Zn3In2Te6 (R3) / r2SCAN+SOC (remark: The undoped crystal's own electrons and holes change the coefficient by 10 μV/K or more up to 10¹⁸ per cm³ at 900 K, and the second set's often at heavier doping and lower temperature too. Those values hang on the gap, and on giving electrons and holes the same relaxation time. r2SCAN usually makes a gap too narrow. HSE06 gives these bands a gap of 1.25 eV) / intrinsic carrier density at 600 K 1.6e+15 cm^-3 / intrinsic carrier density at 900 K 9.4e+16 cm^-3
MgHg2Se2S (Cmc21) / r2SCAN+SOC (remark: The undoped crystal's own electrons and holes change the coefficient by 10 μV/K or more up to 10¹⁸ per cm³ at 900 K, and the second set's often at heavier doping and lower temperature too. Those values hang on the gap, and on giving electrons and holes the same relaxation time. r2SCAN usually makes a gap too narrow. HSE06 gives these bands a gap of 1.21 eV) / intrinsic carrier density at 600 K 1.1e+16 cm^-3 / intrinsic carrier density at 900 K 2.7e+17 cm^-3
beta-GeSe2 (P21/c) / r2SCAN+SOC / intrinsic carrier density at 900 K 3.5e+15 cm^-3
L12 Pd3Sn (Pm-3m) / r2SCAN+SOC (remark: The undoped crystal's own electrons and holes change the coefficient by 10 μV/K or more up to 10²¹ per cm³ at 300 K, up to 10²¹ at 600 K and up to 10²¹ at 900 K, and the second set's often at heavier doping and lower temperature too. Those values hang on the overlap, and on giving electrons and holes the same relaxation time) / intrinsic carrier density at 300 K 6.1e+20 cm^-3 / intrinsic carrier density at 600 K 7e+20 cm^-3 / intrinsic carrier density at 900 K 8.4e+20 cm^-3
Ba2YAg5S6 (C2/m) / r2SCAN+SOC / intrinsic carrier density at 900 K 4.4e+15 cm^-3
AgVF6 (P4_2/mcm) / r2SCAN+SOC (remark: The undoped crystal's own electrons and holes change the coefficient by 10 μV/K or more up to 10¹⁹ per cm³ at 900 K, and the second set's often at heavier doping and lower temperature too. Those values hang on the gap, and on giving electrons and holes the same relaxation time. r2SCAN usually makes a gap too narrow. HSE06 gives these bands a gap of 2.40 eV; The holes are so heavy that they may hop rather than move in bands, which the calculation assumes) / intrinsic carrier density at 600 K 2.5e+16 cm^-3 / intrinsic carrier density at 900 K 2.6e+18 cm^-3
YbCuBi (P6_3mc) / HSE06+SOC / intrinsic carrier density at 300 K 1.8e+20 cm^-3 / intrinsic carrier density at 600 K 1.9e+20 cm^-3 / intrinsic carrier density at 900 K 2e+20 cm^-3
Sn5O6 (P2_1/c) / r2SCAN+SOC / intrinsic carrier density at 900 K 3.3e+15 cm^-3
RbCd4As3 (R-3m) / r2SCAN+SOC (remark: The undoped crystal's own electrons and holes change the coefficient by 10 μV/K or more up to 10¹⁹ per cm³ at 300 K, up to 10²⁰ at 600 K and up to 10²⁰ at 900 K, and the second set's often at heavier doping and lower temperature too. Those values, of which some even have their sign reversed, hang on the gap, and on giving electrons and holes the same relaxation time. r2SCAN usually makes a gap too narrow) / intrinsic carrier density at 300 K 5.1e+18 cm^-3 / intrinsic carrier density at 600 K 1.6e+19 cm^-3 / intrinsic carrier density at 900 K 3.1e+19 cm^-3
LiSrAs (Pnma) / HSE06+SOC / intrinsic carrier density at 900 K 2e+15 cm^-3
LaTeCl (P4/nmm) / HSE06+SOC / intrinsic carrier density at 600 K 5.6e+15 cm^-3 / intrinsic carrier density at 900 K 2e+17 cm^-3
Ba2TeSe5 (Cm) / r2SCAN+SOC (remark: The undoped crystal's own electrons and holes change the coefficient by 10 μV/K or more up to 10¹⁸ per cm³ at 600 K and up to 10¹⁹ at 900 K, and the second set's often at heavier doping and lower temperature too. Those values, of which some even have their sign reversed, hang on the gap, and on giving electrons and holes the same relaxation time. r2SCAN usually makes a gap too narrow. HSE06 gives these bands a gap of 0.99 eV) / intrinsic carrier density at 300 K 1e+14 cm^-3 / intrinsic carrier density at 600 K 1.5e+17 cm^-3 / intrinsic carrier density at 900 K 2.5e+18 cm^-3